Ca₂Zn₂SO₃ (Pmm2) | r2SCAN+rVV10 (remark: doubtful: it includes the strain energy of another functional's geometry) | E_form: -2.03 eV/atom
KGeVCl₆ (P312), (11-20) facet, 13.0 Å thick layer | TASK | largest local magnetic moment (spin contribution): 2.068 Bohr magnetons
Ru2B3 (P63/mmc), Ga substituting for B (6-fold site), 1 in 24 | PBEsol | DOS within ~0.4 eV of E_F: 0.248 states/eV per atom
Mo₂RhNi (Pmmm) | r2SCAN+rVV10 | E_form: -0.07 eV/atom
Mg₆La₂Ge₃ (P-62m), (10-10) facet, 14.2 Å thick layer | PBEsol | DOS within ~0.2 eV of E_F: 0.419 states/eV per atom
Co₃PdNi₃ (I4mm) | r²SCAN | E_form: 0.03 eV/atom
vanadium aluminum carbide MAX phase (P6₃/mmc), Se incorporated on the C sublattice, 1-in-8 replacement | PBEsol | DOS within ~0.4 eV of E_F: 0.626 states/eV per atom
Zr₂Ni₂In (Cmmm), (100) facet, 7.8 Å thick layer | r²SCAN | mean nearest-neighbour (NN) spacing: 2.532 Å | height difference between the highest and lowest nuclei in the film: 5.887 Å | shortest interatomic distance: 2.427 Å
Hf₂ZrNi (P4/mmm), Co incorporated on the Ni sublattice, 1-in-8 replacement | PBEsol | ΔE_sub: 0.15 eV
FePdAl₂ (P4/mmm), (110) facet, 8.3 Å thick layer | PBEsol | DOS within ~0.2 eV of E_F: 0.710 states/eV per atom | spin polarization near the Fermi level: -34.51 % | largest local magnetic moment (spin contribution): 1.478 Bohr magnetons
Ti₄SnBiN₂ (P-6m2), Sb incorporated on the Bi sublattice, 1-in-4 replacement | r²SCAN | cell length a: 3.227 Å | c-axis length: 13.19 Å | mean distance between the dopant and its 12 nearest neighbours: 3.087 Å | relative change in volume per atom: -0.823 %
ordered Mg₀.₅Cd₀.₅Se (R-3m), (11-20) facet, 5.9 Å thick layer | LAK | vacuum work function: 4.76 eV
SrMg₂Ti₂O₇ (Imm2), neutral O monovacancy (next to 1 Mg and 2 Ti), 24 atoms per supercell | r²SCAN (remark: doubtful: the moment doesn't fit the electron count, so bands are partly filled on this k-mesh) | total spin moment m_s of the cell: 1.875 Bohr magnetons | largest local magnetic moment (spin contribution): 0.312 Bohr magnetons
TiWB₂ (Amm2), (110) facet, 6.6 Å thick layer | r²SCAN | calculated electronic band gap: 0.00 eV
NbCo₂ (Fd-3m), Cr incorporated on the Nb sublattice, 1-in-8 replacement | PBEsol (remark: doubtful) | total spin moment m_s of the cell: 6.136 Bohr magnetons
Sc₆S₅ (C2/m) | r²SCAN | cell length a: 6.310 Å | lattice parameter b: 10.92 Å | c-axis length: 6.320 Å | calculated density: 3.479 g/cm3 | mean nearest-neighbour (NN) spacing: 2.541 Å | angle β between the conventional lattice vectors a and c: 109.5 degrees
NpSeO₅, N incorporated on the O sublattice (site 3 of 3) in a sheet, with 5% nitrogen | PBEsol (remark: doubtful) | vacuum work function: 5.78 eV
MgCd₂ZnS₄ (R3m) | PBEsol | E_form: -0.86 eV/atom
Ru₂Rh₃Pt₄ (C2/m) | PET-MAD-S 1.6 (machine-learned potential) | polycrystalline shear modulus in the Voigt-Reuss-Hill approximation: 121.7 GPa | polycrystalline Young's modulus (Hill): 314.0 GPa | polycrystalline Poisson's ratio ν (Hill average): 0.289 | aggregate compressional wave velocity V_P: 4.976 km/s | transverse elastic wave velocity in the polycrystal: 2.708 km/s | Debye temperature from elastic constants: 370.1 K
CaFeO₂Cl (C2/m), (100) facet, 4.7 Å thick layer | HSE03 (remark: not the ground state; doubtful: the run may have ended in a false, metastable or unconverged electronic or spin state) | net magnetic moment μ: 0.76 Bohr magnetons per atom
Hg₄Zn₂Se₃Te₃ (Pm) | HSE06 | calculated energy gap between occupied and unoccupied states: 0.054 eV
Ta₆S₁₁Br (P31m), middle dopant–dopant configuration | MACE-MPA-0 (machine-learned potential) (remark: doubtful: it includes the strain energy of another functional's geometry) | pair binding energy (negative = bound): -0.062 eV
Y₂Ga₂Se (R-3m), (11-20) facet, 6.1 Å thick layer | PBEsol | vacuum work function: 3.81 eV
Co6NiPd (Pmm2) | HSE06 (remark: doubtful: it includes the strain energy of another functional's geometry) | ΔH_mix relative to Co₃Ni (P-6m2) and Co₃Pd (P-6m2): -22.87 meV atom⁻¹